r²SCAN run on CoSi2 in #225, self-supporting film (orientation (110), thickness 0.75 nm), 4 atomic layers, with 5 F atoms/nm² adsorbed in an ordered layer on the top face, 300 K, current along [1-10] (remark: not checked against measurements) finished: Sharvin conductance per unit width = 5.59 G₀/nm, specific ballistic conductance G_b/A = 0.577 ×10¹⁵ S/m², ballistic conductance per area normalized to the bulk value = 0.722, CRTA conductivity divided by the bulk value at identical τ = 0.400, ballistic conductance relative to the clean film along the same crystal direction = 0.771